First-principles data

Compound & System & Functional & d(H-Ge) of the new bond, product [Å] & d(N-Ge) of the new bond, product [Å] \\
\hline
Ge(100)-p(2×2) with tilted dimers and no adsorbates & reaction NH3 → NH2* + H* (dissociative adsorption), lateral cell area of 1.28 nm² & r²SCAN+rVV10 & 1.53 & 1.86 \\